Calculated properties

| Crystal | Symmetry | Case | Functional | Remark | Result |
|---|---|---|---|---|---|
| reaction Ir(EtCp)(cod)* → Ir(EtCp)* + cod* on Ir(111) precovered with 5.0 O per nm² | - | 1.61 nm² cell, cod: 1,5-cyclooctadiene | harmonic transition-state theory on optB88-vdW//rev-vdW-DF2 | the same calculation in rev-vdW-DF2 missed its lab check on clean surfaces' barriers; the barrier may be too high, as the path starts above the reactants' lowest state; any barrier to entering the layer is left out; DFT didn't follow the whole path; may be too fast, as any rise to the separated fragments isn't counted | log10 of the probability of reaction per impinging gas molecule at 300 °C, provided the layer does not block it -5.0 |
| cubic zinc(II) selenide (ZnSe) | No. 216 | perfect dislocation with an angle of 60° between Burgers vector and line direction, 1/2⟨110⟩(111) slip system, line along ⟨110⟩, most stable core structure found, dipole array with a core–core distance of 19 Å | r²SCAN | not checked against measurements | minimum Voronoi atomic volume deviation from the bulk value in the Zn dislocation core -9.9 %; maximum Voronoi volumetric strain of an atom at the Zn core, relative to bulk 17.3 % |
| self-trapped holes (peroxide, charge state +2) in amorphous Ga-Zn-O (Ga:Zn = 1:5) | - | within a few Å of a VBM O site, initial bonds: O–Zn 1.89 Å, O–Zn 1.90 Å, O–Zn 1.92 Å | HISS | a learned potential made the glass; not checked against measurements, and a related check on crystals missed; a single hole may be bound too weakly; one site in one model | effective correlation energy U_eff -0.47 eV |
| p(2×1)-O/Mo(110) (0.5 ML, threefold hollow) | - | N atom (bonded to 2 C and Hf; one of 2 alike) of intact adsorbed Hf(NMe2)4, adsorbate coverage of 0.89 per nm² | PBEsol ΔSCF on r²SCAN+rVV10 geometries | not checked against measurements; partly dissociated, with a bond stretched by over 18%; at best metastable, as a reacted form is lower; the hole is probably overscreened in this small cell | N 1s XPS chemical shift vs. N bonded to 2 C and Hf in tetrakis(dimethylamido)hafnium vapor with the work function of the adsorbate-free surface added 0.16 eV |
| gaseous GaH2(PMe3) | - | name: dihydrido(trimethylphosphine)gallium | ωB97M-V//ωB97X-D3(BJ) | not checked against measurements | EA_ad 0.69 eV |
| HF2⁻ attack on a Si(OSiH3)(OH)F-OSiH3 cluster representing SiO2 with Si–O bond rupture in aqueous medium | - | 3 added explicit waters, c(etchant) = 1 mol/L, along the associative path | ωB97M-V/SMD//B3LYP-D4 | this method missed its lab check | G(reactant complex) − G(separated reactants) at 25 °C 17.3 kJ/mol; free energy of activation from the separated reactants to the first transition state at 25 °C (Si–F bond formation with 2 hydrogen transfers) 34.4 kJ/mol; ΔGIM relative to the sum of the isolated reactants (adduct intermediate, T = 25 °C) 8.2 kJ/mol; free energy of the second transition state (Si–O bond breaking and hydrogen transfer) with respect to the isolated reactants at 25 °C 42.1 kJ/mol; ΔG of the product complex vs. separated reactants (25 °C) -3.6 kJ/mol |
| 2H-tungsten diselenide | - | nickel interstitial | r²SCAN+rVV10 with HSE06 band edges | a lower state may be missing | zero-phonon line for electron capture in charge state +1 1.33 eV; Franck–Condon shift for electron capture at charge +1 0.03 eV; PL FWHM (300 K, electron capture, initial charge +1) 0.09 eV |
| gas-phase dissociative ionization e⁻ + SnMe(NMe2) → SnMe⁺ + NMe2 + 2 e⁻ | - | - | B2GP-PLYP-D3(BJ)//ωB97X-D3(BJ) | not checked against measurements | thermodynamic threshold (T = 0 K) 9.51 eV |
| Al(CH3O)I* → AlI* + CH3O* on Al-terminated Al3Ta(110) | - | - | r²SCAN+rVV10//rev-vdW-DF2 | this method puts whole depositions too far uphill; the surface itself rearranges | reaction energy for separately adsorbed reactants and products 0.80 eV |
| the aqueous cleavage of the Si-N bond of Si(NH2)2F-NH2 (a cluster model of silicon nitride) by HF2⁻ | - | 3 further explicit waters, etchant at 1 mol/L, associative path | ωB97M-V/SMD//B3LYP-D4 | this method missed its lab check; the change with temperature is unreliable; ωB97M-V's Si-N barriers are far below those from measured etch rates | effective activation Gibbs energy at 80 °C (maximum rise above the lowest preceding minimum, reactants included) 48.9 kJ/mol; log₁₀(k_TST/s⁻¹) per bond (80 °C, [etchant] = 1 M) 5.6 |
| gaseous GaMe2(NHMe) | - | name: dimethyl(methylamido)gallium | ωB97M-V without VV10//ωB97X-D3(BJ) | not checked against measurements | α_iso (static, electronic) 11.5 Å3 |
| gaseous VEtCl3 | - | name: trichloro(ethyl)vanadium | binary-encounter-Bethe (BEB) theory on Hartree-Fock orbitals with an ωB97M-V threshold | not checked against measurements; Hartree-Fock's electronic state may differ from DFT's | total electron-impact ionization cross section Q_ion(70 eV) 17.3 Å²; total electron-impact ionization cross section Q_ion(100 eV) 16.9 Å²; total electron-impact ionization cross section Q_ion(200 eV) 13.4 Å²; total electron-impact ionization cross section Q_ion(500 eV) 7.89 Å²; total electron-impact ionization cross section Q_ion(1000 eV) 4.79 Å² |
| single Mo atom on freestanding pristine monolayer 1H-MoTe2 | - | at its adsorption site | r²SCAN+rVV10 | - | electrons lost by Mo according to Bader charge analysis 0.37 e; Hirshfeld magnetic moment of Mo 4.57 Bohr magnetons; total magnetization 6 Bohr magnetons; nearest-neighbour Mo–Te distance 2.85 Å |
| monolayer MoS2, after replacing 1.4 S per nm² by F | - | reaction S(surface) + HF(g) + 1/2 H2(g) → F(surface) + H2S(g), 1.40 nm² cell | HSE06//r²SCAN+rVV10 | not checked against measurements | mean reaction energy between zero coverage and this coverage 2.21 eV |
| gaseous SnF3(NH2) | - | name: amidotrifluorotin | binary-encounter-Bethe (BEB) theory on Hartree-Fock orbitals with an ωB97M-V threshold | not checked against measurements | electron-impact ionization rate constant (Maxwellian EEDF, Te = 2 eV) 4.3e-17 m³/s; electron-impact ionization rate constant (Maxwellian EEDF, Te = 3 eV) 5e-16 m³/s; electron-impact ionization rate constant (Maxwellian EEDF, Te = 5 eV) 4.7e-15 m³/s; electron-impact ionization rate constant (Maxwellian EEDF, Te = 10 eV) 3.5e-14 m³/s |
| amorphous In-Ga-Zn oxide (In:Ga:Zn = 5:1:6) | - | O atom (neighbours In at 2.07 Å (which has 5 O), In at 2.07 Å (5 O), In at 2.12 Å (5 O); 2.74 Å from the defect) at an O vacancy (charge +2; the missing O was bonded to 1 In, 1 Ga and 1 Zn; nearest metals Zn at 2.4 Å, Ga at 2.7 Å, In at 2.8 Å, Zn at 3.2 Å and Zn at 3.3 Å), 1 eV broadening, energy scale calibrated to ZnO's measured peak | r²SCAN with a full core hole | not checked against measurements; a learned potential made the glass | O K-edge absorption intensity at the top of peak 1 of 3 (as a cross section) 1.10 Mb; O K-edge XAS intensity at the top of peak 2 of 3 (as a cross section) 0.73 Mb; σ_peak (O K-edge XAS, peak 3 of 3) 0.48 Mb |